DFT results

crystal & space group & theory & remark & mixing enthalpy with respect to C2/m AsSe$_2$ and C2/m SbSe$_2$ [meV atom⁻¹] \\
\hline
monoclinic Sb$_3$AsSe$_8$ & Cm & r²SCAN & doubtful: it includes the strain energy of another functional's geometry & 6.239 \\